{"compound": "Ag", "space_group": "Fm-3m", "system": "Ru diffusion by exchange with a vacancy, substituting for Ag, as a complex with a vacant Ag site", "method": "r²SCAN", "remark": "this method missed its lab check on differences between solutes", "diffusion activation energy at the equilibrium vacancy concentration [eV]": 1.91, "extrinsic diffusion activation energy (fixed vacancy concentration) [eV]": 1.07}
{"compound": "Ti5Si3", "space_group": "P6_3/mcm", "system": "Hf diffusion by exchange with a vacancy, Ti-substitutional, in a pair with V_Ti, rich limits at Δμ_i = 0 or zero vacancy formation energy, whichever is reached first, without other compounds", "method": "PBEsol on r2SCAN geometries", "remark": "the same calculation in r2SCAN missed its lab check; a structure wasn't relaxed in its final electronic state; diffusion in real samples may be far faster", "diffusion activation energy at the equilibrium vacancy concentration under Ti-rich conditions [eV]": 5.87, "diffusion activation energy at the equilibrium vacancy concentration under Si-rich conditions [eV]": 4.53}
{"compound": "MoC", "space_group": "P-6m2", "system": "Au diffusion by exchange with a vacancy, Mo-substitutional, in a pair with V_Mo, rich limits at Δμ_i = 0 or zero vacancy formation energy, whichever is reached first, without other compounds", "method": "optB86b-vdW on r2SCAN geometries", "remark": "the same calculation in r2SCAN missed its lab check; diffusion in real samples may be far faster", "diffusion activation energy at the equilibrium vacancy concentration under Mo-rich conditions [eV]": 8.65, "diffusion activation energy at the equilibrium vacancy concentration under C-rich conditions [eV]": 8.20}
{"compound": "TiAlN2", "space_group": "I4_1/amd", "system": "Bi diffusion by exchange with a vacancy, atomically ordered alloy, impurity substituting for nitrogen and paired with a vacant nitrogen site", "method": "optB86b-vdW on r2SCAN geometries", "remark": "the same calculation in r2SCAN missed its lab check; diffusion in real samples may be far faster", "diffusion activation energy at the equilibrium vacancy concentration, N2 reference [eV]": 6.28}
{"compound": "MoSi2", "space_group": "I4/mmm", "system": "Sc migration by the vacancy mechanism, on Mo's site, paired with a vacancy of Mo, rich limits set by the pure elements or spontaneous vacancies, ignoring other compounds", "method": "optB86b-vdW on r2SCAN geometries", "remark": "the same calculation in r2SCAN missed its lab check; may not be converged with the cell's size; an upper bound; diffusion in real samples may be far faster", "diffusion activation energy at the equilibrium vacancy concentration under Mo-rich conditions [eV]": 9.32, "diffusion activation energy at the equilibrium vacancy concentration under Si-rich conditions [eV]": 7.95}
{"compound": "CoSi2", "space_group": "Fm-3m", "system": "Ir migration by the vacancy mechanism, starting from Ir on Si's site and a vacancy of Si, whose lowest pair has Ir moved to Co's site, rich limits set by the pure elements or spontaneous vacancies, ignoring other compounds", "method": "r²SCAN", "remark": "this method missed its lab check; an upper bound; a lower path may be missing; diffusion in real samples may be far faster", "diffusion activation energy at the equilibrium vacancy concentration under Co-rich conditions [eV]": 3.59, "diffusion activation energy at the equilibrium vacancy concentration under Si-rich conditions [eV]": 4.21}
{"compound": "NiSi2", "space_group": "Fm-3m", "system": "Rh diffusion by exchange with a vacancy, Ni-substitutional, in a pair with V_Ni, rich limits at Δμ_i = 0 or zero vacancy formation energy, whichever is reached first, without other compounds", "method": "r²SCAN", "remark": "this method missed its lab check; an upper bound; diffusion in real samples may be far faster", "diffusion activation energy at the equilibrium vacancy concentration under Ni-rich conditions [eV]": 5.98, "diffusion activation energy at the equilibrium vacancy concentration under Si-rich conditions [eV]": 5.64}
{"compound": "HfN", "space_group": "Fm-3m", "system": "Cd diffusion by exchange with a vacancy, N-substitutional, in a pair with V_N, rich limits at Δμ_i = 0 or zero vacancy formation energy, whichever is reached first, without other compounds", "method": "PBEsol on r2SCAN geometries", "remark": "the same calculation in r2SCAN missed its lab check; diffusion in real samples may be far faster", "diffusion activation energy at the equilibrium vacancy concentration under Hf-rich conditions [eV]": 3.00, "diffusion activation energy at the equilibrium vacancy concentration under N-rich conditions [eV]": 4.89}
{"compound": "TiSi2", "space_group": "Cmcm", "system": "Ag diffusion by exchange with a vacancy, on the Ti site, paired with a V_Ti, axes a < c < b, rich limits from the pure elements or spontaneous vacancy formation, competing phases ignored", "method": "optB86b-vdW on r2SCAN geometries", "remark": "the same calculation in r2SCAN missed its lab check; an upper bound; diffusion in real samples may be far faster", "diffusion activation energy at the equilibrium vacancy concentration under Ti-rich conditions [eV]": 6.63, "diffusion activation energy at the equilibrium vacancy concentration under Si-rich conditions [eV]": 4.94}
{"compound": "TiC", "space_group": "Fm-3m", "system": "Sn diffusion by exchange with a vacancy, C-substitutional, in a pair with V_C, rich limits at Δμ_i = 0 or zero vacancy formation energy, whichever is reached first, without other compounds", "method": "RPBE on r2SCAN geometries", "remark": "the same calculation in r2SCAN missed its lab check; diffusion in real samples may be far faster", "diffusion activation energy at the equilibrium vacancy concentration under Ti-rich conditions [eV]": 2.51, "diffusion activation energy at the equilibrium vacancy concentration under C-rich conditions [eV]": 3.01}
{"compound": "ZrC", "space_group": "Fm-3m", "system": "Zn diffusion by exchange with a vacancy, Zr-substitutional, in a pair with V_Zr, rich limits at Δμ_i = 0 or zero vacancy formation energy, whichever is reached first, without other compounds", "method": "RPBE on r2SCAN geometries", "remark": "the same calculation in r2SCAN missed its lab check; a lower path may be missing; diffusion in real samples may be far faster", "diffusion activation energy at the equilibrium vacancy concentration under Zr-rich conditions [eV]": 7.64, "diffusion activation energy at the equilibrium vacancy concentration under C-rich conditions [eV]": 6.76}
{"compound": "Ti3SiC2", "space_group": "P63/mmc", "system": "Na migration by the vacancy mechanism, on Si's site, paired with a vacancy of Si", "method": "PBEsol on r2SCAN geometries", "remark": "the same calculation in r2SCAN missed its lab check; diffusion in real samples may be far faster", "activation energy for diffusion including the vacancy formation energy relative to bulk silicon [eV]": 3.45}
{"compound": "TiB2", "space_group": "P6/mmm", "system": "Ir diffusion by exchange with a vacancy, Ti-substitutional, in a pair with V_Ti, rich limits at Δμ_i = 0 or zero vacancy formation energy, whichever is reached first, without other compounds", "method": "optB86b-vdW on r2SCAN geometries", "remark": "the same calculation in r2SCAN missed its lab check; may not be converged with the cell's size; diffusion in real samples may be far faster", "diffusion activation energy at the equilibrium vacancy concentration under Ti-rich conditions [eV]": 9.94, "diffusion activation energy at the equilibrium vacancy concentration under B-rich conditions [eV]": 6.65}
{"compound": "OsAl", "space_group": "Pm-3m", "system": "Be diffusion by exchange with a vacancy, Os-substitutional, in a pair with V_Os, rich limits at Δμ_i = 0 or zero vacancy formation energy, whichever is reached first, without other compounds", "method": "optB86b-vdW on r2SCAN geometries", "remark": "the same calculation in r2SCAN missed its lab check; an upper bound; diffusion in real samples may be far faster", "diffusion activation energy at the equilibrium vacancy concentration under Os-rich conditions [eV]": 3.83, "diffusion activation energy at the equilibrium vacancy concentration under Al-rich conditions [eV]": 3.09}
{"compound": "W2C", "space_group": "P-31m", "system": "Au diffusion by exchange with a vacancy, W-substitutional, in a pair with V_W, rich limits at Δμ_i = 0 or zero vacancy formation energy, whichever is reached first, without other compounds", "method": "optB86b-vdW on r2SCAN geometries", "remark": "the same calculation in r2SCAN missed its lab check; diffusion in real samples may be far faster", "diffusion activation energy at the equilibrium vacancy concentration under W-rich conditions [eV]": 4.29, "diffusion activation energy at the equilibrium vacancy concentration under C-rich conditions [eV]": 4.21}
{"compound": "Pd2Si", "space_group": "P-62m", "system": "Hf diffusion by exchange with a vacancy, Pd-substitutional, in a pair with V_Pd, rich limits at Δμ_i = 0 or zero vacancy formation energy, whichever is reached first, without other compounds", "method": "optB86b-vdW on r2SCAN geometries", "remark": "the same calculation in r2SCAN missed its lab check; the whole cell distorts, so it may depend on the cell's size; diffusion in real samples may be far faster", "diffusion activation energy at the equilibrium vacancy concentration under Pd-rich conditions [eV]": 2.93, "diffusion activation energy at the equilibrium vacancy concentration under Si-rich conditions [eV]": 1.92}
{"compound": "Ti2AlC", "space_group": "P6_3/mmc", "system": "Zr diffusion by exchange with a vacancy, substituting for Al, as a complex with a vacant Al site", "method": "PBEsol on r2SCAN geometries", "remark": "the same calculation in r2SCAN missed its lab check; an upper bound; diffusion in real samples may be far faster", "activation energy for diffusion including the vacancy formation energy relative to bulk aluminum [eV]": 3.88}
{"compound": "NbN", "space_group": "P-6m2", "system": "Pt diffusion by exchange with a vacancy, N-substitutional, in a pair with V_N, rich limits at Δμ_i = 0 or zero vacancy formation energy, whichever is reached first, without other compounds", "method": "RPBE on r2SCAN geometries", "remark": "the same calculation in r2SCAN missed its lab check; diffusion in real samples may be far faster", "diffusion activation energy at the equilibrium vacancy concentration under Nb-rich conditions [eV]": 4.36, "diffusion activation energy at the equilibrium vacancy concentration under N-rich conditions [eV]": 6.27}
{"compound": "TiTaN2", "space_group": "I4_1/amd", "system": "Ge diffusion by exchange with a vacancy, atomically ordered alloy, impurity substituting for nitrogen and paired with a vacant nitrogen site", "method": "PBEsol on r2SCAN geometries", "remark": "the same calculation in r2SCAN missed its lab check; diffusion in real samples may be far faster", "diffusion activation energy at the equilibrium vacancy concentration, N2 reference [eV]": 4.71}
{"compound": "ZrSi2", "space_group": "Cmcm", "system": "Ru diffusion by exchange with a vacancy, substitutional on the Zr site, bound to V_Zr, lattice parameters c < a < b, chemical-potential bounds set by elemental phases or spontaneous vacancies, no competing compounds", "method": "PBEsol on r2SCAN geometries", "remark": "the same calculation in r2SCAN missed its lab check; diffusion in real samples may be far faster", "diffusion activation energy at the equilibrium vacancy concentration under Zr-rich conditions [eV]": 7.18, "diffusion activation energy at the equilibrium vacancy concentration under Si-rich conditions [eV]": 4.90}
{"compound": "Mo3Si", "space_group": "Pm-3n", "system": "Co diffusion by exchange with a vacancy, Mo-substitutional, in a pair with V_Mo, rich limits at Δμ_i = 0 or zero vacancy formation energy, whichever is reached first, without other compounds", "method": "optB86b-vdW on r2SCAN geometries", "remark": "the same calculation in r2SCAN missed its lab check; an upper bound; diffusion in real samples may be far faster", "diffusion activation energy at the equilibrium vacancy concentration under Mo-rich conditions [eV]": 3.87, "diffusion activation energy at the equilibrium vacancy concentration under Si-rich conditions [eV]": 3.47}
{"compound": "Ti2CN", "space_group": "I4_1/amd", "system": "vanadium diffusion by exchange with a vacancy, atomically ordered alloy, impurity substituting for titanium and paired with a vacant titanium site", "method": "r²SCAN", "remark": "this method missed its lab check; diffusion in real samples may be far faster", "activation energy for diffusion including the vacancy formation energy relative to bulk titanium [eV]": 9.74}
{"compound": "Hf", "space_group": "P6_3/mmc", "system": "Zr diffusion by exchange with a vacancy, substituting for Hf, as a complex with a vacant Hf site", "method": "r²SCAN", "remark": "this method missed its lab check on differences between solutes", "diffusion activation energy at the equilibrium vacancy concentration [eV]": 3.55, "extrinsic diffusion activation energy (fixed vacancy concentration) [eV]": 1.03}
{"compound": "Mo2C", "space_group": "Pbcn", "system": "Sc diffusion by exchange with a vacancy, on the Mo site, paired with a V_Mo, axes a < c < b, rich limits from the pure elements or spontaneous vacancy formation, competing phases ignored", "method": "r²SCAN", "remark": "this method missed its lab check; diffusion in real samples may be far faster", "diffusion activation energy at the equilibrium vacancy concentration under Mo-rich conditions [eV]": 5.09, "diffusion activation energy at the equilibrium vacancy concentration under C-rich conditions [eV]": 4.84}
{"compound": "TaSi2", "space_group": "P6_222", "system": "Os diffusion by exchange with a vacancy, Ta-substitutional, in a pair with V_Ta, rich limits at Δμ_i = 0 or zero vacancy formation energy, whichever is reached first, without other compounds", "method": "r²SCAN", "remark": "this method missed its lab check; an upper bound; diffusion in real samples may be far faster", "diffusion activation energy at the equilibrium vacancy concentration under Ta-rich conditions [eV]": 9.01, "diffusion activation energy at the equilibrium vacancy concentration under Si-rich conditions [eV]": 7.63}
{"compound": "Ta2C", "space_group": "P-3m1", "system": "Ge diffusion by exchange with a vacancy, Ta-substitutional, in a pair with V_Ta, rich limits at Δμ_i = 0 or zero vacancy formation energy, whichever is reached first, without other compounds", "method": "optB86b-vdW on r2SCAN geometries", "remark": "the same calculation in r2SCAN missed its lab check; diffusion in real samples may be far faster", "diffusion activation energy at the equilibrium vacancy concentration under Ta-rich conditions [eV]": 8.24, "diffusion activation energy at the equilibrium vacancy concentration under C-rich conditions [eV]": 7.25}
{"compound": "Ru2Al3", "space_group": "I4/mmm", "system": "Sn diffusion by exchange with a vacancy, Sn_Ru + V_Ru start, lowest-energy pair with Sn on the Al site, rich limits from the elemental phases or spontaneous vacancy formation, competing phases ignored", "method": "PBEsol on r2SCAN geometries", "remark": "the same calculation in r2SCAN missed its lab check; an upper bound; diffusion in real samples may be far faster", "diffusion activation energy at the equilibrium vacancy concentration under Ru-rich conditions [eV]": 5.43, "diffusion activation energy at the equilibrium vacancy concentration under Al-rich conditions [eV]": 3.75}
{"compound": "WSi2", "space_group": "I4/mmm", "system": "Y migration by the vacancy mechanism, on W's site, paired with a vacancy of W, rich limits set by the pure elements or spontaneous vacancies, ignoring other compounds", "method": "PBEsol on r2SCAN geometries", "remark": "the same calculation in r2SCAN missed its lab check; may not be converged with the cell's size; an upper bound; diffusion in real samples may be far faster", "diffusion activation energy at the equilibrium vacancy concentration under W-rich conditions [eV]": 8.99, "diffusion activation energy at the equilibrium vacancy concentration under Si-rich conditions [eV]": 7.66}
{"compound": "RuAl", "space_group": "Pm-3m", "system": "Os diffusion by exchange with a vacancy, Al-substitutional, in a pair with V_Al, rich limits at Δμ_i = 0 or zero vacancy formation energy, whichever is reached first, without other compounds", "method": "optB86b-vdW on r2SCAN geometries", "remark": "the same calculation in r2SCAN missed its lab check; an upper bound; a lower path may be missing; the vacancy wasn't relaxed in its final electronic state; diffusion in real samples may be far faster", "diffusion activation energy at the equilibrium vacancy concentration under Ru-rich conditions [eV]": 5.97, "diffusion activation energy at the equilibrium vacancy concentration under Al-rich conditions [eV]": 7.23}
{"compound": "W", "space_group": "Im-3m", "system": "Os migration by the vacancy mechanism, on W's site, paired with a vacancy of W", "method": "PBEsol on r2SCAN geometries", "remark": "the same calculation in r2SCAN missed its lab check on differences between solutes", "diffusion activation energy at the equilibrium vacancy concentration [eV]": 4.55, "extrinsic diffusion activation energy (fixed vacancy concentration) [eV]": 1.13}
{"compound": "NbAl3", "space_group": "I4/mmm", "system": "Cd diffusion by exchange with a vacancy, Al-substitutional, in a pair with V_Al, rich limits at Δμ_i = 0 or zero vacancy formation energy, whichever is reached first, without other compounds", "method": "RPBE on r2SCAN geometries", "remark": "the same calculation in r2SCAN missed its lab check; diffusion in real samples may be far faster", "diffusion activation energy at the equilibrium vacancy concentration under Nb-rich conditions [eV]": 2.41, "diffusion activation energy at the equilibrium vacancy concentration under Al-rich conditions [eV]": 2.97}
{"compound": "TiSi", "space_group": "Pnma", "system": "Hf migration by the vacancy mechanism, on Ti's site, paired with a vacancy of Ti, axes b < c < a, rich limits set by the pure elements or spontaneous vacancies, ignoring other compounds", "method": "RPBE on r2SCAN geometries", "remark": "the same calculation in r2SCAN missed its lab check; diffusion in real samples may be far faster", "diffusion activation energy at the equilibrium vacancy concentration under Ti-rich conditions [eV]": 6.30, "diffusion activation energy at the equilibrium vacancy concentration under Si-rich conditions [eV]": 4.83}